DFT results

* CaRh6Sn3Si (P-6m2, #187): r2SCAN Rh 4d orbital occupancy per atom 8.5, occupied Rh 4d band centre relative to EF -2.37 eV, Sn 5s orbital occupancy per atom 1.4, occupied Sn 5s band centre relative to EF -7.93 eV, Sn 5p orbital occupancy per atom 2.7, occupied Sn 5p band centre relative to EF -3.36 eV